Computed values

MoPt8 (I4/mmm) was studied in HSE06, where its computed band gap equals 0.00 eV.
Within HSE03, AlIrHfCa (F-43m) is found to have a computed band gap of 1.48 eV.